non-crystalline HfO2 layer over a non-crystalline SiO2 underlayer, Hf atom (bonded to 5 O at 1.94 to 2.12 Å; 3.2 Å from the defect's centre; 1.4 Å into the amorphous HfO2 from the interface) at an O vacancy with added 2 H (charge +4; 0.3 Å into the amorphous HfO2 from the interface) in a stack
functional: HSE06
remark: one small model of the interface; includes a wider rearrangement of the stack; an unsure alignment; the passivant doesn't stay bonded at the defect
net charge on Hf from ground-state IAO population analysis: 1.58 e